DFT results

r2SCAN+rVV10 gives the Cs2YbI4 (001) surface [I4/mmm, no. 139] a VBM depth below vacuum of 2.57 eV.

r2SCAN gives YCu3As2 [P-3m1, no. 164] a ρ_calc of 7.33 g/cm^3, a formation energy ΔEcp relative to the most competing phases of 65 meV per atom, a cohesive energy of 4.15 eV atom⁻¹ and an electronic DOS g(EF) of 0.04 per eV per atom.

VASP (mBJ) gives a 20-micron zincblende SiC film with a doping level of 7 x 10^15 cm^-3 a VBD of 819 V, a critical electric field strength Ecr of 1.42 MV/cm and a field for an electron ionization rate of 10⁴ cm⁻¹ of 1.52 MV/cm.

r2SCAN gives Ag2Si4O9 [P1] a magnetic moment of 0.00 Bohr magnetons per atom.

r2SCAN predicts that the (110) surface of WBe12 [I4/mmm] has a surface energy of 2.46 J m-2.

PBE gives CaAuSb [P6_3/mmc, no. 194] a ρ_calc of 7.59 g/cm^3, a formation energy ΔEcp relative to the most competing phases of -128 meV per atom, a cohesive energy of 3.36 eV atom⁻¹ and an electronic DOS g(EF) of 0.07 per eV per atom.

r2SCAN gives YScAl2O6 [P2_1/m, no. 11] a ΔEf of -3.59 eV atom⁻¹.

r2SCAN gives the ScNiSi3 (111) surface [Cmmm, no. 65] (spin-restricted) a work function φ of 4.24 eV.

PBE gives CaNbN2 [R-3m] a ρ_calc of 5.48 g/cm^3, a formation energy ΔEcp relative to the most competing phases of 7 meV per atom, a cohesive energy of 6.03 eV atom⁻¹ and an electronic DOS g(EF) of 0.42 per eV per atom.

r2SCAN gives EuSiF6 [R-3m, no. 166] (remark: the magnetic order is undecided) a maximum on-site magnetic moment of 6.87 μ_B, a magnetization of 0.87 T and a min(E_non-FM) − EFM of 0.0 meV per magnetic atom.

r2SCAN predicts that ThTaN3 [R3c, no. 161] has a mean atomic volume of 13.3 Å³/atom.

r2SCAN gives Si: the Si(001) surface with 1 N and 1 H added, and 3 Si removed, structure da9979 an energy relative to the starting structure of -0.77 eV.

r2SCAN predicts that RbAlMo2O8 [P-3m1] has a self-trapping energy of the hole polaron of 0.37 eV and a separation between the STH level and the top of the valence band of 1.27 eV.

PBEsol against the same structure gives YIr2Si2 [P4/nmm] (compare: structure) a PBEsol energy relative to the lower-energy structure in its trial report of 29 meV per atom.

r2SCAN+rVV10 predicts that the CrVO4-type indium vanadate (011) surface has an IE (semilocal DFT) of 8.38 eV and an electron affinity χ from a semilocal functional of 4.80 eV.

r2SCAN+rVV10 gives Cu2Hg3Cl8 [R-3m, no. 166] a ρ_calc of 5.59 g/cm^3, a formation energy ΔEcp relative to the most competing phases of 32 meV per atom and a cohesive energy of 2.37 eV atom⁻¹.

r2SCAN predicts that FeCo2Ni [Fm-3m, no. 225] has a mean atomic volume of 11.1 Å³/atom.

r2SCAN predicts that Ba4Ac2Al9H [C2, no. 5] (spin-restricted) has a ΔEf of -0.35 eV atom⁻¹.

r2SCAN gives Ba3Pt2 [R-3] a magnetic moment of 0.00 Bohr magnetons per atom.

r2SCAN+rVV10 gives the Pt3Ga7 (110) surface [Im-3m, no. 229] (another termination) a work function φ of 4.37 eV.

r2SCAN+rVV10 gives the platinum(II,IV) oxide (100) surface [Pm-3n, no. 223] a surface energy of 1.73 J m-2.

r2SCAN gives dipotassium molybdate [C2/m, no. 12] a magnetic moment of 0.00 Bohr magnetons per atom.

r2SCAN+rVV10 gives the AcBO3 (110) surface [P2_1/m, no. 11] a VBM depth below vacuum of 5.80 eV.

PBEsol gives NaCaSb3O9 [R-3] a magnetic moment of 0.00 Bohr magnetons per atom.